First-principles data

## single Ir vacancy at the mixed Ir/Si-terminated IrSi(010) surface (MnP type), unreconstructed surface
r2SCAN + transition-state theory with r2SCAN vibrations results
remark: this method missed its lab check on pure metals' adatoms; the perfect crystal would probably distort at 0 K; a lower path may exist; this ideal face wouldn't be stable in equilibrium; the crystal distorts easily, so it may depend on the cell; may not be converged with the cell's size
base-10 logarithm of the surface mass-transport coefficient δD in cm³ s⁻¹ in the [100] direction at 100 °C, stoichiometric material: -35.5
base-10 logarithm of the surface mass-transport coefficient δD in cm³ s⁻¹ in the [100] direction at 300 °C, stoichiometric material: -26.8
base-10 logarithm of the surface mass-transport coefficient δD in cm³ s⁻¹ in the [100] direction at 400 °C, stoichiometric material: -24.3